DFT results

We ran DFT (r2SCAN) on RhMn3 in I4/mmm and found that its reflectance at a wavelength of 450 nm is 56 %, its reflectance at a wavelength of 550 nm is 59 %, its reflectance at a wavelength of 633 nm is 59 % and its reflectance at a wavelength of 650 nm is 59 %. We ran DFT (r2SCAN) on In2NbTi3N2 in P3m1 and found that its reflectance at a wavelength of 450 nm is 51 %, its reflectance at a wavelength of 550 nm is 54 %, its reflectance at a wavelength of 633 nm is 54 % and its reflectance at a wavelength of 650 nm is 53 %. We ran DFT (r2SCAN) on Zn3Pd2Ba in Cmcm and found that its reflectance at a wavelength of 450 nm is 56 %, its reflectance at a wavelength of 550 nm is 61 %, its reflectance at a wavelength of 633 nm is 62 % and its reflectance at a wavelength of 650 nm is 61 %. When Au4SrSi in Cmcm is calculated with DFT (r2SCAN), the reflectance at a wavelength of 450 nm is 59 %, the reflectance at a wavelength of 550 nm is 64 %, the reflectance at a wavelength of 633 nm is 68 % and the reflectance at a wavelength of 650 nm is 69 %.